[rev-vdW-DF2] monolayer GaSe on a polar monolayer of α-In2Se3-type Ga2Se3, 1×1 on 1×1 cells, the polar layer strained to fit, the polar layer's dipole towards GaSe, which lies on its fourfold side (remark: not checked against measurements; sensitive to the choice of valence shells): interlayer binding energy = 15.94 meV/Å², interlayer spacing between the facing atomic planes = 3.180 Å
[TASK] interstitial carbon near the 4H-SiC(0001)/Al2O3 interface, 2.8 Å into the amorphous Al2O3 from interface 1, the Si face, (0001), of 4H-SiC against Al2O3, bonded to 1 Al + 2 O at charge +2, bonded to 2 Al + 1 H + 1 O at charge -2 (remark: one site in one model; shallow levels aren't counted; its rebonding leaves an atom further out short of a bond; the defect moves or rebonds away from this site; its depth differs with its charge): stable charge with the Fermi level at the VBM of 4H-SiC = 2 e, stable charge with the Fermi level at the CBM of 4H-SiC = -2 e
[rev-vdW-DF2 on r²SCAN+rVV10 geometries] borosilicate glass with an atomic ratio B:Si = 4:15 (modeled as Si30B8O72), one He atom, min.-energy site, 1 cell, d(center–nearest atom) = 2.92 Å in pristine glass, min. contact d(He···O) = 2.93 Å (remark: not checked against measurements; the glass is a bond-switching model): solution energy (from the free gas, negative if bound) = -0.04 eV
[HSE] rutile tin dioxide, Au atom occupying a Sn lattice site (Au_Sn), charge -1, spin 1, about D2h symmetry, nucleus: O with 2 Sn at 2.02 Å and 1 Au at 2.13 Å, 2.13 Å from the atom with the most spin, mean of 2 alike (remark: the ground state is unsure): net p spin on the atom (in its PAW sphere) = 0.105 electrons
[PBEsol on HSE06 geometries] HZO in Pc, Ga–N defect pair (Ga_Hf–N_O), polar orthorhombic phase, Hf and Zr in alternate (001) planes, charge -1, spin 1/2, on the O site with 2 Hf and 1 Zr at a mean 2.11 Å, about C1 symmetry, nucleus: Ga with 1 N at 1.95 Å and 5 O at 2.00 to 2.15 Å, part of the defect, 1.95 Å from the atom with the most spin (remark: this charge is never the stable one): quadrupole coupling eQVzz/h of ⁶⁹Ga = -25.8 MHz, net spin on the atom (in its Voronoi cell) = -0.005 electrons
[transition-state theory on r²SCAN+rVV10] isolated Mo adatom on strained Cu(110) (in-plane ε_xx = ε_yy = −3%) (remark: not checked against measurements; the adatom is metastable, as it's lower once it enters or rearranges the surface; the adatom is partly embedded, or the surface buckles under it; the prefactor is assumed, and may be tenfold off; only a scale, as the barrier is under 3 kT): rate per path of exchange with a surface atom (25 °C) = 4e+12 s⁻¹, rate per path of exchange with a surface atom (100 °C) = 4.6e+12 s⁻¹, rate per path of exchange with a surface atom (250 °C) = 5.3e+12 s⁻¹, rate per path of exchange with a surface atom (400 °C) = 5.8e+12 s⁻¹
[r²SCAN with semicore states] amorphous indium-zinc oxide (1:5 In:Zn), O atom (bonded to 2 In and 2 Zn at 2.02 to 2.23 Å), quenched structure 4, no defects (remark: such values missed their lab check; a learned potential made the glass): quadrupole coupling C_Q of ¹⁷O = 2.32 MHz
[transition-state theory on r²SCAN+rVV10] clean In-adatom InN(0001)-(2×2) surface, reaction PH3(g) → PH2* + H* (dissociative adsorption; PH2 goes to the In rest atom and H to the In adatom) at an adatom and the nearest rest atom (bare In and bare In), surface cell area 1.30 nm² (remark: this method missed its lab check on barriers; its electronic state is in doubt; the surface has already gained unpaired spins): log10 of the rate constant of crossing the barrier in s⁻¹ (from the adsorbed state, 400 °C) = 8.0, log10 of the rate constant of crossing the barrier in s⁻¹ (from the adsorbed state, 550 °C) = 8.9, log10 of the rate constant of crossing the barrier in s⁻¹ (from the adsorbed state, 700 °C) = 9.5
[TASK on r²SCAN geometries] heavily doped Si (Fd-3m) with S substituting for 1.56% of the host atoms (7.7×10²⁰ cm⁻³), neutral dopants in a periodic supercell, undoped r2SCAN lattice parameters, without SOC (remark: not checked against measurements; its carriers are neither clearly free nor bound; the conduction band edge is ill-defined): shift on doping of the lowest level into which the conduction band edge splits = -0.285 eV, spectral weight of the lowest level into which the conduction band edge splits = 51 %, shift on doping of the second-lowest level into which the conduction band edge splits = -0.008 eV, spectral weight of the second-lowest level into which the conduction band edge splits = 19 %, shift on doping of the third-lowest level into which the conduction band edge splits = 0.284 eV, spectral weight of the third-lowest level into which the conduction band edge splits = 27 %
[transition-state theory with Eckart tunneling on ωB97M-V//ωB97X-D3(BJ)] gas-phase protolysis Mo((CH3)3CN)2Cl2 + N2H4 → Mo((CH3)3CN)2(NH2NH)Cl + HCl (remark: this method missed its lab check on rates): log10 of the reaction probability per collision (100 °C, high-pressure limit) = -8.3, log10 of the reaction probability per collision (200 °C, high-pressure limit) = -7.7, log10 of the reaction probability per collision (300 °C, high-pressure limit) = -7.3, log10 of the reaction probability per collision (400 °C, high-pressure limit) = -7.0
[r²SCAN] amorphous In-Zn oxide (In:Zn = 2:1), O atom (bonded to 3 In and 1 Zn; 3.01 Å from the defect) at interstitial H (charge -1; as a hydroxyl; nearest metals In at 2.2 Å, In at 2.5 Å, Zn at 2.5 Å, In at 2.9 Å and Zn at 3.2 Å) (remark: not checked against measurements; a learned potential made the glass; it may ionize in a larger cell; metals trap two of the electrons, and in HSE06 such forms are almost never as stable as charge +1; without the cell's charged background, about 0.2 eV higher per unit of positive charge; with the core hole its sign may differ): initial-state O 1s binding-energy shift (relative to its element's mean in the defect-free film) = -0.22 eV, initial-state O 1s binding-energy shift (relative to the same atom without the defect) = 0.10 eV
[r²SCAN molecular dynamics] tungsten diselenide, selenium recoil atom, 2H polytype, 3-fold W-coordinated, 150-atom supercell at 0 K, r2SCAN+rVV10 lattice constants, recoil along [-0.18 -0.82 1 0.12], 50° from the nearest bond direction, impact parameter 0.8 Å to the W atom 4.1 Å ahead, single trajectory at a 51.4 eV recoil: potential energy over the perfect crystal's (at 6.07 fs) = 2.91 eV, potential energy over the perfect crystal's (at 8.15 fs) = 5.06 eV, potential energy over the perfect crystal's (at 12.47 fs) = 9.79 eV, potential energy over the perfect crystal's (at 18.24 fs) = 15.24 eV, potential energy over the perfect crystal's (at 27.93 fs) = 26.58 eV, potential energy over the perfect crystal's (at 41.49 fs) = 15.35 eV